Calculated properties

With RPBE ΔSCF on r2SCAN+rVV10 geometries, we obtain for a surface W atom (bonded to 10 W, and to 2 C of the adsorbate; 0.1 Å above the adsorbate-free surface's top heavy atom; one of 2 alike) beside intact adsorbed benzaldehyde on clean (110) surface of tungsten (at a coverage of 0.88/nm²) (remark: its lab check passed, but had no case like this) a core-level W 4f7/2 binding energy (from the Fermi level, calibrated to one measured line) of 31.27 eV and a core-level W 4f7/2 binding-energy shift (relative to the substrate's own line) of -0.12 eV.